First-principles data

With r2SCAN meta-GGA, we obtain for Pt (space group I4/mmm, #139) an elastic shear modulus of 70.5 GPa, a modulus of elasticity in tension of 194 GPa, a transverse contraction ratio of 0.38, a mass density of 20.9 g cm⁻³, an inverse volume compressibility of 263 GPa and an A^U of 8.4. As measured, Pt (Fm-3m) has a shear modulus of 61 GPa (polycrystal, 291 K, pure, cast), a Poisson's ratio of 0.39 (298 K, annealed), a density of 21.45 g/cm³ (pure) and a bulk modulus of 278.3 GPa (300 K). As measured, Pt (fcc, Fm-3m) has a Young's modulus of 173 GPa. With r2SCAN meta-GGA, we obtain for Ta15Ru (space group Pm-3m) a CIELAB lightness of 75, a CIELAB a* of 0.00, a CIELAB b* of 0.00 and a C* (CIELAB color) of 0.00. With r2SCAN+rVV10, we obtain for Cs2RbAs (space group P6_3/mmc, #194) a ΔE(VB1–VB2) of 0.10 eV. With r2SCAN meta-GGA, we obtain for CrMnAs2 (space group P-3m1) a plasma frequency ω_p of 4.38 eV, an RMS Fermi velocity of 6.06 ×10⁵ m/s, a ρ_0λ product of 16.5 ×10⁻¹⁶ Ω m², a minimum plasma frequency of 4.32 eV, a maximum plasma frequency of 4.41 eV and a ρλ along the most favorable axis of 16.2 ×10⁻¹⁶ Ω m².